When acetic acid adsorbed on GaAs(100)-(2×2), ending in As-S pairs (coverage 0.78 per nm², intact) is calculated with r²SCAN+rVV10 (remark: not checked against measurements), the adsorption energy (negative if bound) is -0.73 eV.
When one Kr atom in vitreous Ta2O5 is calculated with r²SCAN on r²SCAN+rVV10 geometries (remark: not checked against measurements; a learned potential made the glass; in some cells one of the path's saddles is unconfirmed, so the barrier may be too low, or the energy may include a settling of the glass), the permeation energy barrier ΔE_perm (top of the easiest pathway through the glass, with the free gas as zero), median value for 5 cells is 4.08 eV and the median of E_TS − E_min for diffusion over 5 cells (TS: highest point of the easiest path through the glass, min: lowest-energy site) is 3.21 eV.
We ran DD-PBE0 on HSE06 geometries on a defect pair of Hf-site Zr and Hf-site Sn in m-HfO2 (charge -1, spin 1/2, about C1 symmetry, nucleus: O with 2 Hf at 2.01 to 2.10 Å and 1 Sn at 2.07 Å, 2.07 Å from the atom with the most spin) (remark: this charge is never the stable one) and found that its a_iso(¹⁷O) is -63.6 MHz, its uniaxial hyperfine constant b of the oxygen-17 nucleus (A∥ = a + 2b) is -9.58 MHz, its electric quadrupole interaction constant eQV_zz/h of O-17 is -2.05 MHz and its atomic spin population (Voronoi partitioning) is 0.062 electrons.
We ran HSE06 hybrid DFT on a defect pair of Ga-site Li and Ga-site Ge in hexagonal GaN (net spin 1 μB at charge 0 and 0 μB at charge -1) and found that its acceptor ionization energy (−/0) is 0.80 eV and its acceptor level (−/0) below E_c is 2.41 eV.
We ran rev-vdW-DF2 on outward diffusion of B at the Al/Ru-terminated RuAl(110) surface (1.3 B atoms/nm², from its most stable site 2.15 to 4.3 Å deep to that up to 2.15 Å deep) (remark: not checked against measurements) and found that its E_a (overall, without ZPE) is 0.96 eV, its ZPE correction to E_a is -0.04 eV and its rate prefactor ν at 300 °C is 1e+13 s⁻¹.
We ran r2SCAN meta-GGA on a defect pair of Al-site Zr and Al-site Y in sapphire (Al2O3) (in its lowest form at each charge) (remark: the supercell may bias an open shell's anisotropy; not checked against measurements) and found that its dE_f/dε for biaxial strain in the (001) plane, tension positive, q = 0 is -814 meV/% and its formation energy change per unit tensile strain under [100] uniaxial stress, defect charge 0 is -287 meV/%.
When a C atom (bonded to H, 2 C and Mo; C-C 1.45 to 1.46 Å, C-Mo 2.23 Å) of intact adsorbed Mo(C6H6)2 on clean Co(0001) (coverage 1.19 per nm²) is calculated with r²SCAN+rVV10 (remark: partly dissociated, with a bond stretched by over 18%), the d_C-H is 1.09 angstrom and the height z (z = 0 at the top heavy atom of the adsorbate-free surface) is 3.0 angstrom.
When a defect pair of a substitutional Si dopant and a substitutional N dopant in diamond-cubic Ge (Fd-3m) (at the measured lattice, charge 0, spin 1/2, about Cs symmetry, nucleus: Ge with 4 Ge at 2.45 Å, 6.17 Å from the atom with the most spin, mean of 2 alike) is calculated with r²SCAN on HSE06 geometries (remark: the isotropic part lacks core polarization), the ⁷³Ge isotropic HF parameter a is -8.39 MHz and the anisotropic ⁷³Ge hyperfine coupling constant b (A∥ = a + 2b) is -1.13 MHz.
We ran r²SCAN-D4//ωB97X-D3(BJ) on the pre-reaction complex of the gas-phase protolysis Hf(CH3O)2Cl2 + CH3OH → Hf(CH3O)3Cl + HCl (singlet) (remark: not checked against measurements) and found that its enthalpy change from the free reactants at 298 K is -70.1 kJ mol⁻¹.
When a single W adatom on the Cu_0.75Mg_0.25 top layer of Cu(111) is calculated with transition-state theory on r²SCAN+rVV10 (remark: not checked against measurements; functionals disagree on its spin; the added element's arrangement is assumed), the k_hop per path along the easiest direction (T = 25 °C) is 0.0048 s⁻¹, the k_hop per path along the easiest direction (T = 100 °C) is 4.3 s⁻¹, the k_hop per path along the easiest direction (T = 250 °C) is 10000 s⁻¹ and the k_hop per path along the easiest direction (T = 400 °C) is 760000 s⁻¹.
We ran r²SCAN+rVV10 on an MFM capacitor at 0 V (ferroelectric: Pca21 Hf0.5Zr0.5O2 (111), both electrodes: Ir (111)) (6 cation planes thick, ordered alloy, fcc Ir strained to fit the film, abrupt single-domain model, polarization counted from cubic fluorite, polarized from bottom to top, with one O vacancy in the outermost layer at the top interface, one per 45 Å², neutral cell, planes counted from the interface that the polarization points away from) (remark: not checked against measurements) and found that its energy shift of the bands in cation layer 1 upon defect formation (E_F set to zero) is -0.01 eV, its energy shift of the bands in cation layer 2 upon defect formation (E_F set to zero) is -0.02 eV, its energy shift of the bands in cation layer 3 upon defect formation (E_F set to zero) is -0.02 eV, its energy shift of the bands in cation layer 4 upon defect formation (E_F set to zero) is -0.02 eV, its energy shift of the bands in cation layer 5 upon defect formation (E_F set to zero) is -0.06 eV and its energy shift of the bands in cation layer 6 upon defect formation (E_F set to zero) is 0.09 eV.
We ran r²SCAN+rVV10 on r²SCAN geometries on one impact of a neutral 25 eV Ar atom on α-quartz SiO2(0001) with 9.7 geminal silanols per nm² after 6.3 OH per nm² were exchanged for F (incident along the normal, on a line that passes 0.42 Å from F at the top and 1.70 Å from H 0.1 Å below the top, slab at 0 K) (remark: not checked against measurements; one trajectory, not a mean) and found that its energy of the relaxed post-impact slab and all outgoing species at rest, relative to the initial slab plus the isolated projectile is 3.81 eV.
When the aqueous cleavage of the Si-O bond of Si(OSi(OH)3)2F-OSi(OH)3 (a cluster model of SiO2) by OH⁻ (3 further explicit waters, etchant at 1 mol/L, associative path) is calculated with ωB97M-V/SMD//B3LYP-D4 (remark: this method missed its lab check; no saddle was found, so a constrained structure stands in for it), the Gibbs energy of activation Δ‡G for TS1 measured from the isolated reactants (formation of the Si-O bond, 25 °C) is 3.8 kJ mol⁻¹.
When an O atom (bonded to 2 Ga and 1 Zn; 2.68 Å from the defect) at an O vacancy (charge 0; the missing O was bonded to 2 Ga and 1 Zn; nearest metals Ga at 1.2 Å, Ga at 1.6 Å, Zn at 2.1 Å, Zn at 2.8 Å and Ga at 3.2 Å) in amorphous GaZnO_x (Ga/Zn = 1/1) is calculated with r2SCAN meta-GGA (remark: such values missed their lab check; a learned potential made the glass), the NQCC C_Q for ¹⁷O is 4.94 MHz and the asymmetry η_Q of the quadrupole coupling tensor is 0.82.
We ran HSE06 hybrid DFT on a Zr atom (bonded to 1 H at 2.00 Å and 6 O at 2.05 to 2.21 Å; bonded to the added H; 1.6 Å into the orthorhombic Hf0.5Zr0.5O2 from the interface) at an O vacancy with added H (charge +1; 0.8 Å into the orthorhombic Hf0.5Zr0.5O2 from the interface) in a stack of orthorhombic Hf0.5Zr0.5O2(100) on amorphous SiO2 (remark: one small model of the interface; the alloy is an ordered stand-in) and found that its IAO atomic charge of zirconium in the electronic ground state is 1.55 e.
When interstitial O near the interface of SiO2 on 4H-SiC(11-20) (1.7 Å into the 4H-SiC from interface 2, bonded to 3 Si at charge +2, bonded to 1 C + 1 Si at charge -2) is calculated with r2SCAN meta-GGA (remark: one site in one model; a metastable level in HSE06; includes a wider rearrangement of the stack; the defect moves or rebonds away from this site; not converged with the cell's size; the same calculation in HSE06 missed its lab check), the Fermi level above the 4H-SiC VBM at which charge states +2 and +1 have equal formation energy is 1.08 eV.